| crystal | space group | case | method | result |
|---|---|---|---|---|
| SnSe2 | - | neutral Sn vacancy in a sheet, under +0.5% of biaxial strain in its plane, 36-atom cell | GGA-PBE | electron affinity 5.26 eV |
| 3R-WS2 | R3m | sheet, 2 layers | SCAN | hole effective mass m_h* harmonically averaged over directions 0.945 m0 |
| tolbachite (copper(II) chloride) | - | two-dimensional (2D) nanosheet, 3L | GGA-PBE | ionization energy 6.60 eV |
| TiPtSi2 (titanium platinum silicide) | Pmn21, orthorhombic | (1 0 0) surface plane, t_film = 4.0 Å | GGA-PBE | average DOS within approximately ±0.2 eV of the Fermi level 0.569 states/eV per atom |